ordered Ba2.5Ca0.5Mg2 (P4/mmm) | DFT-LDA | DOS near E_F (about ±0.2 eV) 0.921 states/eV per atom
Ba4Zn2In (R-3m), (0001) surface, 9.3 Å film | r2SCAN+SOC | DOS near E_F (about ±0.2 eV) 0.860 states/eV per atom
Hf4AlP (I422) | DFT-LDA | DOS near E_F (about ±0.2 eV) 0.425 states/eV per atom
Ti2CrIr (Fm-3m), (110) surface, 6.4 Å film | r2SCAN+rVV10 | DOS near E_F (about ±0.2 eV) 0.761 states/eV per atom | spin polarization ratio near the Fermi energy -19.69 % | largest local magnetic moment (spin contribution) 3.630 Bohr magnetons
NiSbAs (Pmn21), (100) surface, 9.3 Å film | HSE03+SOC | DOS near E_F (about ±0.2 eV) 0.329 states/eV per atom
RhGaSb (F-43m), (110) surface, 8.6 Å film | DFT (r2SCAN) | DOS near E_F (about ±0.2 eV) 0.473 states/eV per atom
Ni (Fm-3m), (111) surface, 6.0 Å film | DFT-LDA | DOS near E_F (about ±0.2 eV) 1.971 states/eV per atom | spin polarization ratio near the Fermi energy -82.92 % | largest local magnetic moment (spin contribution) 0.706 Bohr magnetons
TiAuAl (I4mm) | hybrid DFT (HSE06) | DOS near E_F (about ±0.2 eV) 0.412 states/eV per atom | Fermi-surface average of v_F 5.288 10⁵ m/s
Au3In2Bi2 (C2/m), (001) surface, 11.5 Å film | DFT (r2SCAN) | DOS near E_F (about ±0.2 eV) 0.331 states/eV per atom
Fe4Ge (I4/m), (110) surface, 8.7 Å film | DFT (PBEsol) | DOS near E_F (about ±0.2 eV) 0.856 states/eV per atom | spin polarization ratio near the Fermi energy -27.41 % | largest local magnetic moment (spin contribution) 2.596 Bohr magnetons
MgAg8In2 (C2/m), (100) surface, 21.5 Å film | DFT (r2SCAN) | DOS near E_F (about ±0.2 eV) 0.286 states/eV per atom
Hf5Ga (Cmmm), (010) surface, 6.5 Å film | SCAN+rVV10 | DOS near E_F (about ±0.2 eV) 1.732 states/eV per atom
VRh (P2/m) | DFT (PBEsol) | DOS near E_F (about ±0.2 eV) 0.760 states/eV per atom
Sc2CuS, (110) surface slab, about 10 Å thick (on the ordered crystal's own axes), with Y for the outermost Sc | DFT (r2SCAN) | DOS near E_F (about ±0.2 eV) 0.703 states/eV per atom
UWC2 (Pnma), (010) surface, 8.0 Å film | hybrid DFT (HSE06) | DOS near E_F (about ±0.2 eV) 0.544 states/eV per atom
La3Cu (Imm2), (100) surface, 5.4 Å film | r2SCAN+SOC (remark: doubtful) | DOS near E_F (about ±0.2 eV) 1.457 states/eV per atom
CoNiCu4 (R-3m) | DFT (r2SCAN) | DOS near E_F (about ±0.2 eV) 0.477 states/eV per atom | spin polarization ratio near the Fermi energy -10.14 % | largest local magnetic moment (spin contribution) 1.889 Bohr magnetons
V8Ru (I4/mmm), (101) surface, 5.6 Å film | r2SCAN+SOC | DOS near E_F (about ±0.2 eV) 1.314 states/eV per atom
TiRh6Al5 (Cmmm), (010) surface, 6.3 Å film | DFT (r2SCAN) (remark: doubtful) | DOS near E_F (about ±0.2 eV) 0.662 states/eV per atom
NiCu3Al6 (P3m1) | DFT (PBEsol) | DOS near E_F (about ±0.2 eV) 0.270 states/eV per atom | G_Hill 69.95 GPa | VRH-averaged elastic modulus E 176.1 GPa | second-order elastic constant C11 220.0 GPa | second-order elastic constant C12 86.29 GPa | second-order elastic constant C13 52.55 GPa
Ni3C (P6322), (11-20) surface, 9.0 Å film | hybrid DFT (HSE06) | DOS near E_F (about ±0.2 eV) 0.388 states/eV per atom
SrCu2As2, (100) film, about 11 Å thick (on the ordered crystal's own axes), with Ag for the outermost Cu | TASK | DOS near E_F (about ±0.2 eV) 0.294 states/eV per atom
GeTe (R-3m) | MS1 | DOS near E_F (about ±0.2 eV) 0.055 states/eV per atom
ScNiSn (F-43m), (110) surface, 10.8 Å film | DFT (PBEsol) | DOS near E_F (about ±0.2 eV) 0.733 states/eV per atom
Ba3Cu2Si4 (C2/m) | r2SCAN-L | DOS near E_F (about ±0.2 eV) 0.599 states/eV per atom
La4RuAu (C2/c), (010) surface, 12.7 Å film | DFT (PBEsol) | DOS near E_F (about ±0.2 eV) 1.168 states/eV per atom
Ti (R-3m), (11-20) surface, 5.8 Å film | hybrid DFT (HSE06) | DOS near E_F (about ±0.2 eV) 0.623 states/eV per atom
PdCu3 (I4/mmm), (100) surface, 5.5 Å film | HISS+SOC | DOS near E_F (about ±0.2 eV) 0.184 states/eV per atom
LaPtAl (Pnma), (001) surface, 7.8 Å film | DFT (r2SCAN) | DOS near E_F (about ±0.2 eV) 0.886 states/eV per atom
NaPdTl2F6 (I4/mmm), (100) surface, 11.9 Å film | BEEF-vdW | DOS near E_F (about ±0.2 eV) 0.506 states/eV per atom
ScAuZnIn (F-43m), (110) surface, 9.4 Å film | hybrid DFT (HSE06) | DOS near E_F (about ±0.2 eV) 0.354 states/eV per atom
Nb2CuSi2 (Immm), (100) surface, 3.7 Å film | DFT (PBEsol) | DOS near E_F (about ±0.2 eV) 1.041 states/eV per atom